First-principles data

DFT-LDA run on AlN (wurtzite), Ca content 25% and Si content 25% of cation sites, stress-free, one quasi-random Al24Ca12Si12N48 cell finished: longitudinal sound speed along c at open circuit = 9.25 km/s
ωB97M-V//ωB97X-D3(BJ) run on gas-phase bond cleavage in BCl3⁻ yielding BCl2 + Cl⁻ (remark: not checked against measurements) finished: dissociation energy at 0 K = 1.99 eV